RbLuF4 (space group Cmcm) by r²SCAN => formation energy per atom -3.90 eV atom⁻¹